First-principles data

DFT (PBEsol) gives AgGa5S4Se4 in P-42m, no. 111 (remark: doubtful) a static dielectric constant ε0 of 11.
rSCAN predicts that Ca2CdC3N6 in C2/m, no. 12 (remark: doubtful: it includes the strain energy of another functional's geometry) has an enthalpy of mixing ΔH_mix from the R-3m end members CdCN2 and CaCN2 of 0.808 meV atom⁻¹.
DFT (PBEsol) gives In7NAs6 in R3m (on the lattice of In7NP6) an average DOS within approximately ±0.4 eV of the Fermi level of 0.074 states/eV per atom.
DFT (PBEsol) gives Ba2CdC3N6 in C2/m, no. 12 a calculated band gap of 2.6 eV.
r²SCAN+rVV10 gives intermetallic V5Pd in Cmmm, no. 65 (-2.25% uniaxial strain parallel to [001]) a V/N of 13 Å3/atom.
RPA@r²SCAN gives intermetallic Pd2InHf in P4/mmm, no. 123 a formation enthalpy of -0.7 eV atom⁻¹.
OFR2 gives Ag2Zn2TeO6 in C2/m, no. 12 a V/N of 14 Å3/atom.
r²SCAN+rVV10 predicts that KBa2BiO5 (potassium barium bismuth oxide) in Immm, no. 71 has a formation enthalpy of -2.1 eV atom⁻¹.
PET-MAD-S 1.6 (machine-learned potential) predicts that Hf2AlSi2 (hafnium aluminum silicide) in Immm, no. 71 (-0.8% equibiaxial strain in (010)) (remark: without LO-TO splitting) has a highest phonon wavenumber at q = 0 (without LO–TO splitting) of 456 cm⁻¹.
r2SCAN meta-GGA predicts that YPbO2Cl in I4mm, no. 107 has a V/N of 19 Å3/atom.
MS2 predicts that intermetallic BaAgSn in P-6m2, no. 187 has a calculated band gap of 0.0 eV.
PBEsol+SOC gives intermetallic MnCo3Ga4 in P4/mmm, no. 123 (uniaxial ε_[001] = +3%, ε⊥ = 0) a net magnetic moment μ of 0.3 μB per atom.
PET-OMAD-S (machine-learned potential) predicts that Ca6Mg2N (calcium magnesium nitride) in Fm-3m, no. 225 has a Hill shear modulus of 13.65 GPa, a modulus of elasticity (Hill average) of 34.67 GPa, a C11 of 34.78 GPa, a C12 of 20.33 GPa, a C44 of 20.86 GPa and a Poisson's ratio (Hill) of 0.270.
vdW-DF3-opt1 predicts that TaVPd2 in P4mm has an average DOS within approximately ±0.2 eV of the Fermi level of 0.892 states/eV per atom and a Fermi velocity averaged over the Fermi surface of 2.870 10⁵ m/s.
DFT (PBEsol) gives TaMoN2 in P321 an average DOS within approximately ±0.4 eV of the Fermi level of 0.527 states/eV per atom, a Hill shear modulus of 107.9 GPa, a modulus of elasticity (Hill average) of 291.5 GPa, a C11 of 437.0 GPa, a C12 of 301.1 GPa and a C13 of 210.7 GPa.
PET-OMAD-S (machine-learned potential) gives intermetallic MgZnIn in P-62m, no. 189 a bulk modulus K of 52 GPa.
DFT-LDA predicts that Pd5Hg in Cmmm has a V/N of 15 Å3/atom.
DFT (PBEsol) predicts that NaLi2BiI6 (sodium lithium bismuth iodide) in R3, no. 146 (+3% equibiaxial strain in (0001)) (remark: without LO-TO splitting) has a highest phonon wavenumber at q = 0 (without LO–TO splitting) of 205 cm⁻¹.
HSE06 hybrid DFT gives cubic CsHgCl3 in Pm-3m (remark: without LO-TO splitting) a highest phonon wavenumber at q = 0 (without LO–TO splitting) of 197 cm⁻¹.
HSE06 hybrid DFT predicts that Cs2BiOF5 in I4mm has a calculated band gap of 3.6 eV.
r2SCAN meta-GGA predicts that KTlInTaSe4 in I222 has an a of 7.846 Å, a length of lattice vector b of 7.964 Å, a c of 8.055 Å, a density of 5.642 g/cm³ and a nearest-neighbor distance averaged over all atoms of 2.721 Å.
MACE-MPA-0 (machine-learned potential) predicts that intermetallic LiZrBi in P4/nmm, no. 129 (in the ScZrBi lattice) has a lowest zone-centre optic mode frequency (negative when imaginary) of 54.94 cm⁻¹.
r2SCAN meta-GGA predicts that Ga5PSb4 in Imm2, no. 44 has an electron effective mass m* of 0.04 m0.
HSE06 hybrid DFT predicts that Cd4SnGeO8 in C2/m has a lowest zone-centre optic mode frequency (negative when imaginary) of 65.58 cm⁻¹.
GW (G0W0 from r²SCAN) gives Ga2AlBAs4 in P-42m, no. 111 a calculated band gap of 1.1 eV.
r²SCAN+D3(BJ)-ATM predicts that NbVRh2Pt2Zn2 in C222, no. 21 has a V/N of 14 Å3/atom.
HISS+SOC gives Ca2Cu3Sn in R-3m (on the lattice of Ca2Pt3Sn) a calculated band gap of 0.0 eV.
DFT (PBEsol) gives SnCdS2 (tin cadmium sulfide) in P3m1, no. 156 (in the SnHgS2 lattice) (remark: without LO-TO splitting) a highest phonon wavenumber at q = 0 (without LO–TO splitting) of 328 cm⁻¹.
r²SCAN-L predicts that NaSrRhF6 (sodium strontium rhodium fluoride) in P312, no. 149 has a V/N of 15 Å3/atom.
PET-MAD-S 1.6 (machine-learned potential) predicts that W3Te4 (tungsten telluride) in P63/m, no. 176 has a bulk modulus K of 61 GPa.
r2SCAN meta-GGA gives AlNbO4 (aluminum niobium oxide) in P2/c, no. 13 (+2% biaxial strain in (100), no Poisson relaxation) an E_strained − E_unstrained of 12.04 meV atom⁻¹ and a ⟨σ∥⟩ (tension positive) of 9.257 GPa.
DFT (PBEsol) predicts that intermetallic WCuNi2 in I-4m2, no. 119 (in the WPtNi2 lattice) (remark: without LO-TO splitting) has a highest phonon wavenumber at q = 0 (without LO–TO splitting) of 215 cm⁻¹.